Q: What does DFT (r2SCAN) give for alpha-pentalithium aluminate?
A: The mass density is 2.29 g/cc, the energy relative to the most stable decomposition products is -20 meV/atom and the energy of cohesion is 4.68 eV per atom.
Experiment gives Li5AlO4 (phase not stated) a density of 2.22 g/cm³.

Task: estimate the r2SCAN+rVV10 result for Na₂TaNbO₄ in Pmma.
Answer: E_form -2.5 eV per atom

Task: estimate the hybrid DFT (HSE06) result for Tl2CeO3 in C2/m.
Answer: calculated smallest direct band-gap energy E_g,dir 2.01 eV and calculated band gap in the presence of spin-orbit coupling 1.89 eV

Task: estimate the DFT (r2SCAN) result for the (112̄0) facet of Mn₂Rh₃Bi in P3̄m1.
Answer: γ_surf 1.3 J m⁻²